Computed values

Within r²SCAN molecular dynamics, the recoil ejection of SiO from the surface of β-Si3N4(10-10), initially bare, with 2 N replaced by 3 O at 6.0 per nm² (SiO with its shared ligands kicked outward normal to the surface, its Si bonded to 3 surface O atoms and its O atoms making 1 bonds to surface Si, Si 2.42 Å under the uppermost atom, 1.32 nm², 0 K, one run at 29.02 eV recoil) is found to have a greatest force pulling the SiO back of 8.84 eV/Å, a rise of the SiO at the greatest force of 1.28 Å, an angle of its flight from the normal (as the SiO comes clear) of 68 degrees, a kinetic energy of its lateral motion (as the SiO comes clear) of 2.04 eV, a kinetic energy of its rotation and vibration (as the SiO comes clear) of 0.45 eV and a kinetic energy of the slab (as the SiO comes clear) of 5.75 eV.